First-principles data

| Compound | Space group | Theory | Average electron effective mass [m_e] |
|---|---|---|---|
| mercury cadmium telluride HgCd2Te3 | Cc | r²SCAN+rVV10 | 0.06 |